{"formula": "Mg-substituted AlAs (F-43m, Al-site dopant fraction 6.25%, dopant concentration 1.4×10²¹ cm⁻³)", "case": "periodic charge-neutral doping, pristine r2SCAN lattice constants, SOC not included", "xc": "TASK on r²SCAN geometries", "remark": "not checked against measurements", "dopant scattering potential for holes (rms matrix element times cell volume, between states 0.78 Å⁻¹ apart and 0.18 eV from the band edge) [eV Å³]": 71}
{"formula": "reaction Si(OH)2F-OH + H2O (Si–O cleavage, aq)", "case": "associative mechanism, in pure water, 3 extra water molecules treated explicitly", "xc": "DLPNO-CCSD(T)/CBS//B3LYP-D4 plus ωB97M-V/SMD solvation", "remark": "this method missed its lab check; the change with temperature is unreliable", "log10 of the Eyring rate per bond in s⁻¹ (80 °C, in pure water)": 0.8, "log10 of the Eyring rate per bond in s⁻¹ (160 °C, in pure water)": 1.1}
{"formula": "beta-Si3N4", "case": "vanadium on the silicon site, charge 0, spin 1/2, about Cs symmetry, nucleus: Si with 4 N at 1.72 to 1.74 Å, 3.05 Å from the atom with the most spin, mean of 2 alike", "xc": "DD-PBE0 on HSE06 geometries", "net spin on the atom (in its Voronoi cell) [electrons]": 0.005}
{"formula": "polar orthorhombic (Pca21) Hf0.5Zr0.5O2 with Al on 6.25% of the cation sites and H on 3.12% of the anion sites", "case": "relaxed lattice parameters and positions (zero stress), one Hf15Zr15Al2O62H2 SQS, no configurational averaging", "xc": "r²SCAN+rVV10", "remark": "not checked against measurements", "Hill bulk modulus [GPa]": 210, "Hill shear modulus [GPa]": 103}
{"formula": "alpha-Al2O3", "case": "N(O)–Si(Al) complex, global-minimum configuration found for each charge state", "xc": "r2SCAN", "remark": "not checked against measurements", "relaxation volume (charge 0) [Å³]": -0.8, "slope of the formation energy with tensile biaxial strain in the (001) plane (charge 0) [meV/%]": 19, "slope of the formation energy with tensile strain under uniaxial stress along [100] (charge 0, minimum over orientations) [meV/%]": -2, "slope of the formation energy with tensile strain under uniaxial stress along [100] (charge 0, maximum over orientations) [meV/%]": 19}
{"formula": "reaction SiH3Cl* → SiH3* + Cl* on Si-terminated PtSi(011) (axes b < a < c) precovered with 3.8 CH3 per nm²", "case": "supercell area of 1.58 nm²", "xc": "RPBE//rev-vdW-DF2", "reverse activation barrier from the separately adsorbed products [eV]": 2.17, "energy of the transition state relative to the gas-phase reactant [eV]": 1.07, "energy of the transition state less that on the clean surface, both relative to the gas [eV]": 0.18}
{"formula": "adlayer of atomic Ni on Ni/Si-terminated NiSi(010) (axes b < a < c)", "case": "supercell area of 1.16 nm²", "xc": "r²SCAN+rVV10//rev-vdW-DF2", "remark": "not checked against measurements; the surface itself rearranges; at best metastable in rev-vdW-DF2; lies above a mixture of thinner and denser layers in rev-vdW-DF2", "mean formation energy per adsorbate (10.4 per nm², against Ni(s)) [eV]": -0.09}
{"formula": "MoSi2", "sg": "P6222", "case": "C40 structure, in tension along [0001], other stresses relaxed", "xc": "r2SCAN", "remark": "treated as a metal, though r2SCAN gives it a small gap; past the first instability in r2SCAN", "shortest Si-Si distance (among the unstrained crystal's neighbours, at the highest stress) [Å]": 2.55, "longest Si-Si distance (among the unstrained crystal's neighbours, at the highest stress) [Å]": 3.07, "shortest Mo-Si distance (among the unstrained crystal's neighbours, at the highest stress) [Å]": 2.55, "longest Mo-Si distance (among the unstrained crystal's neighbours, at the highest stress) [Å]": 3.07}
{"formula": "bare Ru(0001) surface", "case": "N atom (bonded to C and W, and to 2 Ru of the surface) of intact adsorbed W(NtBu)2(NMe2)2, surface coverage 0.63 nm⁻²", "xc": "PBEsol ΔSCF on r²SCAN+rVV10 geometries", "remark": "not checked against measurements; partly dissociated, with a bond stretched by over 18%; at best metastable, as a reacted form is lower", "core-level N 1s binding-energy shift (relative to N bonded to C and W in gaseous W(NtBu)2(NMe2)2, after adding the adsorbate-free surface's work function) [eV]": 0.30}
{"formula": "ZnGaInO4", "sg": "P2/m, monoclinic", "case": "Hf(In)–V(Ga) complex, cations ordered, In site, first shell of 6 O with mean distance 2.19 Å, m_tot = 2 μB at q = 0 and 1 μB at q = -1", "xc": "HSE06 + one-dimensional multiphonon theory", "remark": "one charge is never the lowest (negative U); from an extrapolated curve; such values missed their lab check badly, and real capture can be far faster", "direct multiphonon capture cross-section at 300 K (electron capture at charge 0) [cm²]": 2.1e-17, "direct multiphonon capture cross-section at 150 K (electron capture at charge 0) [cm²]": 8.7e-18, "direct multiphonon capture cross-section at 450 K (electron capture at charge 0) [cm²]": 3.8e-17, "direct multiphonon capture coefficient at 300 K (electron capture at charge 0) [cm³/s]": 4.9e-10, "activation energy of the capture cross-section near 300 K (electron capture at charge 0) [eV]": 0.04}
{"formula": "amorphous oxide of Ga and Zn in the atomic ratio 1:1", "case": "O atom (bonded to 2 Ga and 1 Zn at 1.82 to 2.05 Å), defect-free, melt-quenched sample 3", "xc": "r2SCAN", "remark": "such values missed their lab check; a learned potential made the glass", "quadrupole coupling C_Q of ¹⁷O [MHz]": 3.64, "field-gradient asymmetry η": 0.70}
{"formula": "Al(CH3)3_ads + CuCl_ads → Al(CH3)3Cl_ads + Cu_ads on mixed Al/Cu-terminated η2-CuAl(001) (b < c < a)", "xc": "r²SCAN+rVV10//rev-vdW-DF2", "remark": "this method puts whole depositions too far uphill", "reaction energy (each species adsorbed separately) [eV]": 0.76}